Calculated properties

Within Stillinger-Weber (force field), Cd4ZnTe5 in No. 8 (biaxial ε∥ = -0.5%, (001) plane) is found to have a volume per atom of 32.6 Å^3/atom.